{"formula": "CsLiPdO₂", "sg": "C2/m", "xc": "HSE06", "E_form [eV/atom]": -1.1}
{"formula": "Sr₂Pd₂Ag", "sg": "Immm", "case": "+1.5% shear, axes [010] and [100]", "xc": "MACE-MPA-0 (machine-learned potential)", "remark": "without LO-TO splitting", "ω_max(Γ) [1/cm]": 146}
{"formula": "AuGaSe₂O₈", "sg": "C2/m", "xc": "r²SCAN", "E_form [eV/atom]": -0.8}
{"formula": "Sc2Ru3Al", "sg": "Cmmm", "xc": "GGA-PBEsol", "polycrystalline longitudinal sound velocity [km s⁻¹]": 5.828, "speed of sound (shear waves, polycrystal) [km s⁻¹]": 2.970, "θD from elastic constants [K]": 402.0}